DFT results

Q: What does PET-OMat-S (machine-learned potential) give for Zr6BSn2 (space group P-62m)?
A: The ΔH_f is -0.47 eV per atom.